We ran r²SCAN on the (0 0 1) tetragonal Hf3Zn2 surface (space group I4/mmm) and found that its specific surface energy is 1.69 J m-2.

When the (1 0 0) monoclinic GeSe2S surface (space group P2_1/c) is calculated with r²SCAN, the E_vac − E_VBM is 5.95 eV.

We ran HSE on LiLaTc2O6 (space group R3) and found that its mean atomic volume is 11.6 A^3/atom.

We ran r2SCAN+rVV10 on trigonal Zn3InBi3 (space group P3) and found that its density is 8.38 g/cm³, its E_hull (compound itself excluded from the hull) is 21 meV per atom, its E_coh is 2.18 eV per atom and its DOS at the Fermi level is 0.19 per eV per atom.

When tetragonal CaCrSi (space group P4/nmm) is calculated with r²SCAN, the maximum atomic magnetic moment μ_max is 3.16 Bohr magnetons, the μ_0M is 0.00 T, the absolute DOS spin polarization at E_F is 0.00 % and the magnetic energy difference ΔE = E_other − E_FM (lowest-energy other order) is -119 meV per magnetic atom.

We ran r²SCAN on orthorhombic BaB3C2N (space group Amm2) and found that its enthalpy of formation is -0.65 eV per atom.

When the (0 1 0) orthorhombic PdSi2P3 surface (space group Imm2) is calculated with r²SCAN, the specific surface energy is 0.84 J m-2.

When tetragonal MgNi5As4 (space group I4/mmm) is calculated with r2SCAN+rVV10, the net spin moment is 0.00 μ_B/atom.

When monoclinic InTe2 (space group P2_1/c) is calculated with r2SCAN+rVV10, the computed electronic band gap is 0.77 eV.

We ran r2SCAN+rVV10 on orthorhombic LaScC2 (space group Pnma) and found that its mean atomic volume is 15.4 A^3/atom.

When the (111) surface of LiFeSiO4 (space group C2221) is calculated with r²SCAN (remark: may be polar), the specific surface energy is 1.13 J m-2.

When trigonal LuCuZnAs2 (space group P3m1) is calculated with r²SCAN, the density is 7.98 g/cm³, the E_hull (compound itself excluded from the hull) is 22 meV per atom and the E_coh is 3.82 eV per atom.

When hexagonal ScAuSi (space group P6_3/mmc) is calculated with r²SCAN, the net spin moment is 0.00 μ_B/atom.

We ran r²SCAN on ZnBeSi2N4 (space group I-4) and found that its shear modulus μ is 151 GPa and its modulus of elasticity in tension is 370 GPa.

When orthorhombic K2TiO2S (space group Cmcm) is calculated with r2SCAN+rVV10, the bulk modulus is 44 GPa.

When Al2Hf3N5 (space group R3m) is calculated with r²SCAN, the mean atomic volume is 11.8 A^3/atom.

We ran GGA-PBEsol on tetragonal Cr7Ge (space group P-4m2) and found that its mean atomic volume is 11.6 A^3/atom.

We ran r²SCAN on the (1 0 1) orthorhombic MgCoNi surface (space group Imma) and found that its vacuum work function is 3.38 eV.

We ran r2SCAN+rVV10 on trigonal CoAlCrBSe6 (space group P3) and found that its enthalpy of formation is -0.56 eV per atom.

We ran r2SCAN+U on orthorhombic Sr2LuMn2FeO9 (space group Pnma) (remark: the magnetic order is undecided) and found that its maximum atomic magnetic moment μ_max is 3.72 Bohr magnetons, its μ_0M is 0.76 T, its absolute DOS spin polarization at E_F is 100 % and its magnetic energy difference ΔE = E_other − E_FM (lowest-energy other order) is 3 meV per magnetic atom.

We ran HSE on orthorhombic ScZrO2N (space group Ibca) and found that its computed electronic band gap is 3.58 eV.

When monoclinic CaLa2IrO6 (space group C2/m) is calculated with r²SCAN, the mean atomic volume is 13.7 A^3/atom.

When tetragonal LiCa2NiN2 (space group P4_2/mnm) is calculated with GGA-PBEsol, the density is 3.25 g/cm³, the E_hull (compound itself excluded from the hull) is 41 meV per atom and the DOS at the Fermi level is 0.70 per eV per atom.

We ran r2SCAN+U on orthorhombic ZnCo2MnO4 (space group Amm2) and found that its enthalpy of formation is -1.49 eV per atom.